DFT results

## WTaSe4 (space group C2/m), two-dimensional (2D) nanosheet, layer number N = 1
r2SCAN+D3(BJ)-ATM results
remark: doubtful: it includes the strain energy of another functional's geometry
energy of formation: -0.7 eV/atom

## Al2SiO5 (space group Cmcm)
GGA-PBEsol results
energy of formation: -2.9 eV/atom
measured: Al2SiO5 (sillimanite, Pnma): formation enthalpy = -2586.7 kJ/mol (298 K)